First-principles data

rock-salt ZnS [Fm3̄m, #225] was studied in hybrid DFT (HSE06), where its calculated band gap equals 0.73 eV. In the lab, ZnS (zincblende, F-43m) shows a band gap of 3.66 eV (300 K). GdVO4 [I41/a] was studied in hybrid DFT (HSE06), where its calculated band gap equals 4.46 eV. Bi2Sn2S5 [P-3m1] was studied in hybrid DFT (HSE06), where its calculated band gap equals 0.73 eV. CdLu₂Se₄ [Fd3̄m, #227] (start: r²SCAN) was studied in GW (G0W0 from r2SCAN), where its calculated band gap equals 2.04 eV. Ca2HfO4 [P42/ncm] was studied in an optimally tuned hybrid with spin-orbit coupling, where its calculated band gap equals 6.34 eV. HgSrS₂ [R3̄m, #166] was studied in hybrid DFT (HSE06), where its calculated band gap equals 3.22 eV. CdLaCsTe₃ [Cmcm, #63] was studied in hybrid DFT (HSE06), where its calculated band gap equals 2.41 eV. ZrSr₄O₆ [R3̄c, #167] was studied in hybrid DFT (HSE06), where its calculated band gap equals 5.17 eV. Within DFT (r2SCAN), CdMg₃O₄ [Pmn2₁, #31] is found to have a calculated band gap of 2.77 eV. KSb2Se4 [P-1] was studied in hybrid DFT (HSE06), where its calculated band gap equals 1.61 eV. Mg₂TeSe [R3m, #160] was studied in HSE06+D3, where its calculated band gap equals 2.75 eV. Bi₄CaO₉ [P2/c, #13] was studied in DD-RSH-CAM with spin-orbit coupling, where its calculated band gap equals 2.71 eV.